Computed values

r2SCAN predicts that V_OH defect (one H inside an O vacancy) in a-In-Al-Zn-O with In:Al:Zn = 3:1:2 (mean value over the sites) (remark: a learned potential made the glass; not checked against measurements; leaves out levels buried in the valence band, so may be too shallow; some of its traps are shallow in r2SCAN, and may ionise in a larger cell) has an occupied KS defect level relative to the CBM, charge state -1 of -0.21 eV.